Computed values

With r2SCAN meta-GGA, we obtain for PdIrZr4 (space group Cmmm) a plasma frequency of 3.97 eV, a rms Fermi velocity of 4.45 ×10⁵ m/s, a resistivity times mean free path of 15.1 ×10⁻¹⁶ Ω m², a lowest plasma frequency of 3.78 eV, a highest plasma frequency of 4.21 eV and a resistivity times mean free path along best axis of 14.5 ×10⁻¹⁶ Ω m².
Calculations on Ga3Zn3Ag2 (space group C2/m) with r2SCAN meta-GGA yield a wavelength (dip in reflectance) of 650 nm and a reflectance (dip in reflectance) of 73 %.
With r²SCAN + SOC, we obtain for α-Li3N a valence spin splitting of 0.00 meV, a valence spin splitting coefficient α of 0.00 eV Å, a conduction spin splitting of 0.00 meV and a conduction spin splitting coefficient α of 0.00 eV Å.
With r²SCAN+U+rVV10, we obtain for NaMnI4 (space group C2/m) a magnetisation of 0.22 T and a spin polarisation at Fermi level of 90 %.
With r2SCAN meta-GGA, we obtain for AlZn2PdLa (space group Imm2) an elastic constant (C44) of 40.9 GPa, an elastic constant (C55) of 35.1 GPa and an elastic constant (C66) of 7.9 GPa.
With r2SCAN meta-GGA, we obtain for GaPtCa4 (space group C2/c) a states at Fermi level with spin-orbit coupling of 0.64 per eV per atom.
With r²SCAN+rVV10, we obtain for SnSbP (space group C2/m) a formation energy of 0.05 eV per atom.
Calculations on Bi2GaIn5 (space group Pbam) with r²SCAN+rVV10 yield an absorption of a small sphere in water (400 to 700 nm) of 5.2 μm²/μm³ and an absorption of a small sphere in water (700 to 1350 nm) of 1.5 μm²/μm³.
Calculations on Al2Cu4Ca3 (space group C2/m) with r2SCAN meta-GGA yield a states at the Fermi level of 0.48 per eV per atom.
With r²SCAN + SOC, we obtain for SrSb2S4 (space group Cmcm) a r2SCAN gap with the coupling of 0.35 eV.
With r2SCAN meta-GGA, we obtain for AgPd14Sb (space group P4/mmm) a formation energy of -0.13 eV per atom.
Calculations on CdPmCsSe3 (space group Cmcm) with r²SCAN+rVV10 yield a mean Bader basin volume (Cs) of 38.3 Å³, a mean Bader basin volume (Pm) of 19.2 Å³, a mean Bader basin volume (Cd) of 20.3 Å³ and a mean Bader basin volume (Se) of 38.2 Å³.